Simulation summary

Experiment gives GeO2 (rutile, P42/mnm) a band gap of 4.68 eV. PBE0@PBE predicts that germanium(IV) oxide (GeO₂) (C222₁) has a calculated band gap of 6.2 eV.
HSE06 hybrid DFT predicts that Sc2Ge2Se5 (P-3m1) has a calculated band gap of 1.2 eV.